First-principles data

LiScNiSi [F-43m, No. 216] was studied in r2SCAN + spin-orbit coupling, where its hole-band spin splitting equals 8 meV and its spin-splitting energy ΔE (CB) equals 0.00 meV.

Rb2AgSnBr5 [Cmc21, No. 36] was studied in r2SCAN + spin-orbit coupling, where its hole-band spin splitting equals 28 meV, its spin-splitting energy ΔE (CB) equals 40 meV and its spin-splitting coefficient α for conduction electrons equals 0.15 eV Å.

Within r2SCAN + spin-orbit coupling, Na3Ag3P2 [R-3m, No. 166] is found to have a hole-band spin splitting of 0.00 meV, a spin-splitting coefficient α_VB of 0.00 eV Å, a spin-splitting energy ΔE (CB) of 0.00 meV and a spin-splitting coefficient α for conduction electrons of 0.00 eV Å.

Within r2SCAN + spin-orbit coupling, K2CdF4 [Pbam, No. 55] is found to have a hole-band spin splitting of 0.00 meV, a spin-splitting coefficient α_VB of 0.00 eV Å, a spin-splitting energy ΔE (CB) of 0.00 meV and a spin-splitting coefficient α for conduction electrons of 0.00 eV Å.

Within r2SCAN + spin-orbit coupling, Cd3AsI3 [Pm, No. 6] is found to have a hole-band spin splitting of 0.00 meV, a spin-splitting coefficient α_VB of 0.08 eV Å, a spin-splitting energy ΔE (CB) of 0.00 meV and a spin-splitting coefficient α for conduction electrons of 0.25 eV Å.

Within r2SCAN + spin-orbit coupling, RaSrPb2O6 [Pmc21, No. 26] is found to have a hole-band spin splitting of 14 meV, a spin-splitting energy ΔE (CB) of 2 meV and a spin-splitting coefficient α for conduction electrons of 0.11 eV Å.

Within r2SCAN + spin-orbit coupling, CaYAgTe3 [P21/m, No. 11] is found to have a hole-band spin splitting of 0.00 meV, a spin-splitting coefficient α_VB of 0.00 eV Å, a spin-splitting energy ΔE (CB) of 0.00 meV and a spin-splitting coefficient α for conduction electrons of 0.00 eV Å.

Within r2SCAN + spin-orbit coupling, Ba5As2OSe [Cmc21, No. 36] is found to have a hole-band spin splitting of 9 meV, a spin-splitting coefficient α_VB of 0.33 eV Å and a spin-splitting energy ΔE (CB) of 0.00 meV.